r²SCAN run on platinum dibismuthide (PtBi₂) (P3̄m1, trigonal), starting from the C2/m structure (remark: doubtful: it includes the strain energy of another functional's geometry) finished: energy relative to the Pa-3 structure = 49.89 meV/atom
PET-OMat-S (machine-learned potential) run on nickel ditelluride (NiTe₂) (P6₃/mmc, hexagonal) (remark: doubtful: it includes the strain energy of another functional's geometry) finished: energy relative to the Pa-3 structure = 94.14 meV/atom